Task: estimate the PBEsol + defect scattering theory result for an added Pt atom in CoSi2 (space group Fm-3m) (having taken the site of one Co, which it pushed off) (remark: not checked against measurements; less reliable, as a host atom has left its site; probably only metastable against splitting into two defects).
Answer: residual resistivity in the dilute limit 8.92 μΩ cm per at.%

Q: What does PBEsol + defect scattering theory give for Al on Si's site near Si on Ni's site in cubic NiSi2 (space group Fm-3m) (remark: not checked against measurements; the real crystal may never be dilute in its defects)?
A: The residual resistivity in the dilute limit is 16.0 μΩ cm per at.%.

Task: estimate the PBEsol + defect scattering theory result for the carbon-vacancy pair (C_{i}–Va_{Y}) in hexagonal Al3Y (space group P63/mmc) (remark: not checked against measurements; probably only metastable against splitting into two defects; another form has nearly the same energy).
Answer: residual resistivity in the dilute limit (averaged over directions) 51.8 μΩ cm per at.%

Q: What does PBEsol + defect scattering theory give for interstitial chlorine in orthorhombic Al6Re (space group Cmcm) (remark: not checked against measurements; only the initial slope, as a whole at.% may add far less; a host atom left its site as it relaxed)?
A: The residual resistivity in the dilute limit (averaged over directions) is 45.4 μΩ cm per at.%.